| Formula | Symmetry | System | Functional | ⟨d_NN⟩ [Å] | Distance between the top and bottom atomic planes of the slab [Å] | Minimum interatomic distance [Å] |
|---|---|---|---|---|---|---|
| ZnNi2La2 | Immm, #71 | (100) surface plane, 6.5 Å thick | r2SCAN | 2.580 | 4.771 | 2.306 |
| Ba4AgIn | P4/mmm | (101) surface, 7.9 Å film | r2SCAN | 3.268 | 7.501 | 2.761 |